Computed values

Ce1 O4 Se2 Th2 [I4mm] by DFT-r2SCAN => E_form -3.42 eV per atom
Lu3Ta2N5 [R-3m] by DFT-r2SCAN => E_form -1.78 eV per atom
RbCuPdTe5 [P21/m] by DFT-r2SCAN => E_form -0.43 eV per atom
Ir2 P2 Y1 [P-3m1] by DFT-r2SCAN => E_form -1.08 eV per atom
Cu1 Lu1 Sr1 Te3 [Cmcm] by DFT-r2SCAN => E_form -1.36 eV per atom
ScRhPd2H2 [I-4m2] by DFT-PBEsol => E_form -0.61 eV per atom
Al1 Ge2 Si5 [P-4m2], NM calculation by DFT-r2SCAN => E_form 0.05 eV per atom
As1 Hf1 Te1 [Immm] by r2SCAN+D4 => E_form -0.92 eV per atom